DFT results

bare Mo(110) versus α-cristobalite SiO2(101) with 4.9 single silanols per nm², initial uptake of MoO2Cl2 after the inhibitor (dimethylamino)trimethylsilane (100 Pa; a layer with a one-molecule gap in each cell wherever it stays), precursor at 10 Pa | transition-state theory on r²SCAN+rVV10 (no better than guessing on published processes) (remark: this method missed its lab check on sticking probabilities; first steps on ideal surfaces, not a film's selectivity; this approach missed its lab check on selectivity; uptake on Mo(110) may be too high; uptake on hydroxylated cristobalite may be too high) | log10 of the uptake rate on Mo(110) over that on hydroxylated cristobalite (250 °C): 5.6 | log10 of the uptake rate on Mo(110) over that on hydroxylated cristobalite (400 °C): 5.5 | log10 of the uptake rate on Mo(110) over that on hydroxylated cristobalite (550 °C): 5.4